Simulation summary

[r²SCAN] ZnNb5Sb2 (I4/mcm): states at the Fermi level = 0.62 per eV per atom
[r²SCAN] Al4Ni5Zr (P4/mmm): states at the Fermi level = 0.57 per eV per atom
[r²SCAN] Ca3Ru4Sn4 (I-43m): states at the Fermi level = 0.66 per eV per atom
[r²SCAN] Ti6FeRu5 (Immm): states at the Fermi level = 0.22 per eV per atom
[r²SCAN] PdMg3Sc3Ge2 (P-62m): states at the Fermi level = 0.25 per eV per atom
[r²SCAN] MgIr2 (P63/mmc): states at the Fermi level = 0.73 per eV per atom
[r²SCAN] Zn2Cu3Pt3 (Pmmm): states at the Fermi level = 0.26 per eV per atom
[r²SCAN] AmCe2N3 (Immm): states at the Fermi level = 1.16 per eV per atom
[r²SCAN] Zn8Au2Ir (Immm): states at the Fermi level = 0.26 per eV per atom
[r²SCAN] Pt12Ca2Ge7 (P-3): states at the Fermi level = 0.40 per eV per atom
[r²SCAN] CaPdAgGe2 (I-4m2): states at the Fermi level = 0.42 per eV per atom
[r²SCAN] ordered Ba0.5Sr0.5Ag2 (Immm): states at the Fermi level = 0.35 per eV per atom
[r²SCAN] Nb3SnS6 (P63/mcm): states at the Fermi level = 0.29 per eV per atom
[r²SCAN] Ga5InMg6 (Immm): states at the Fermi level = 0.33 per eV per atom
[r²SCAN] Co5MnTi4 (P4/mmm): states at the Fermi level = 0.44 per eV per atom
[r²SCAN] Cu3Pd12Fe (P4/mmm): states at the Fermi level = 0.95 per eV per atom
[r²SCAN] GaPd4La2Ge3 (P-4m2): states at the Fermi level = 0.57 per eV per atom
[r²SCAN] NbCoRbS3 (P21/m): states at the Fermi level = 0.080 per eV per atom
[r2SCAN+rVV10] BiPd2La2 (P4/mbm): states at the Fermi level = 0.71 per eV per atom
[r²SCAN] CuPd3Sr2Sb4 (P-4m2): states at the Fermi level = 0.38 per eV per atom
[r²SCAN] InZnTiMg (Pmmm): states at the Fermi level = 0.31 per eV per atom
[r²SCAN] Cr2Sc4Si3C3 (C2/c): states at the Fermi level = 0.26 per eV per atom
[r2SCAN+rVV10] Bi2InSr2 (Cmc21): states at the Fermi level = 0.21 per eV per atom
[r²SCAN] InPd2Er2 (P4/mbm): states at the Fermi level = 0.46 per eV per atom